Computed values

When Ga1 In4 N6 Sc1 in Pmm2 is calculated with HSE06 hybrid DFT, the mixing enthalpy with respect to Pmm2 Ga5ScN6 and Pmm2 In5ScN6 is 13.94 meV/atom.